crystal & symmetry & lab value & theory & energy of formation [eV per atom] \\
\hline
Sn4PdCa & Cmmm & - & DFT-r2SCAN & -0.36 \\
Na2PdS8O26 & P21/c & - & DFT-r2SCAN & -1.31 \\
LaCaSr2 & P4mm & - & DFT-r2SCAN & 0.07 \\
CeCs3Sb2Te6 & C2/m & - & r2SCAN+rVV10 & -0.96 \\
GaNi7B2 & I4/mmm & - & DFT-r2SCAN & -0.25 \\
Pt3Pd2Ca & P6/mmm & - & DFT-r2SCAN & -0.55 \\
PdMoTi2 & Fm-3m & - & DFT-r2SCAN & -0.40 \\
K3PuB2O6 & C2/m & - & r2SCAN+U & -2.66 \\
NiCrO5P & C2/c & - & r2SCAN+U & -2.20 \\
LaPr2SmO4Se3 & Amm2 & - & DFT-r2SCAN & -3.05 \\
KAsSeS & Cc & - & r2SCAN+rVV10 & -0.74 \\
Ti5In2Sn & I4/mmm & - & DFT-r2SCAN & -0.29 \\
MnF3·3H2O & P2_1/c & - & r2SCAN+U+rVV10 & -1.62 \\
La2Mg6Ag3 & P-62m & - & DFT-r2SCAN & -0.12 \\
6H-perovskite Os2Ba3LiO9 & - & - & DFT-r2SCAN & -2.19 \\
AlV2Ti & P4/mmm & - & DFT-r2SCAN & -0.19 \\
Hf6VIr5 & Cmmm & - & DFT-r2SCAN & -0.85 \\
Ca4Bi3 & I-43d & - & r2SCAN+rVV10 & -1.03 \\
AlNiZr & Pnma & - & DFT-r2SCAN & -0.63 \\
half-Heusler CoTiAs & F-43m & - & DFT-r2SCAN & -0.86 \\
copper germanium telluride & P1 & Cu2GeTe3 (phase not stated): formation enthalpy = -92 kJ/mol, or -0.159 eV/atom (298 K, EMF) & r2SCAN+rVV10 & -0.09 \\
Ru2MnTa3 & Cmmm & - & DFT-r2SCAN & -0.28 \\
WV2Si2 & P4/mbm & - & DFT-r2SCAN & -0.40 \\
Y2TaPt3Si4 & P-4m2 & - & DFT-r2SCAN & -1.02 \\